- CoCu₃ in C2/m: PBEsol net magnetization 0.37 μ_B/atom
- TiMnTe₄ in P3̄m1, pressure: 0.5 GPa: MS-B86bl net magnetization 0.51 μ_B/atom
- NiPt in R3̄m: HLE17 net magnetization 0.51 μ_B/atom [experiment: NiPt (disordered, Fm-3m): saturation moment per atom 0.25 μB (disordered, vibrating sample magnetometer)]
- Pd₃FeZn₂ in P4/mmm, using the Pd₃FeCu₂ cell parameters: PBEsol net magnetization 0.56 μ_B/atom
- RhAg in Pm3̄m: optB88-vdW net magnetization 0.54 μ_B/atom
- MnAu₅ in P6̄2m: vdW-DF-cx net magnetization 0.71 μ_B/atom
- Ni₃O₈ in R3̄: LDA (remark: not the ground state) net magnetization 0.00 μ_B/atom
- Rb2VF4 in I4/mmm, +1% biaxial strain in the (001) plane: HSE06 net magnetization 0.00 μ_B/atom
- Ta₂IrCo₃ in R3̄m: HISS net magnetization 0.74 μ_B/atom
- RuNiGe in P4/nmm: r2SCAN+rVV10 net magnetization 0.55 μ_B/atom
- NaRuF₆ in R3̄, +1% biaxial strain parallel to (0001): r2SCANh net magnetization 0.38 μ_B/atom
- ZnCoP2O7 in P1: HISS net magnetization 0.27 μ_B/atom
- FeO in Cmc21, on the lattice of MnO: LDA net magnetization 0.00 μ_B/atom
- PrYO₂ in R3̄m: LDA net magnetization 0.52 μ_B/atom
- GdCuO2 in P63/mmc, at 1.5 GPa: HSE06 net magnetization 1.75 μ_B/atom
- MgV₂Rh₃ in P4/mmm: OFR2 net magnetization 0.27 μ_B/atom
- LaCoSi2 in Cmcm: LDA net magnetization 0.12 μ_B/atom
- Ba₂Cu₂CoO₂S₂ in I4/mmm: HSE06 net magnetization 0.30 μ_B/atom
- LaCoNiAs₂ in I4̄m2, uniaxial strain ε = -1% along [001]: PBEsol net magnetization 0.12 μ_B/atom
- NiC₂N₂S₂ in P1̄: MN15 net magnetization 0.00 μ_B/atom
- HfV₂S₃Se₃ in P3m1: rev-vdW-DF2 net magnetization 0.23 μ_B/atom
- Sr₂LaFeO₆ in Fm3̄m: r2SCAN+SOC (remark: not the ground state) net magnetization 0.30 μ_B/atom
- EuOH in R3̄m, -3% biaxial strain parallel to (0001): r²SCAN net magnetization 2.00 μ_B/atom
- Fe7Al2 in P-3m1: HSE03 net magnetization 2.13 μ_B/atom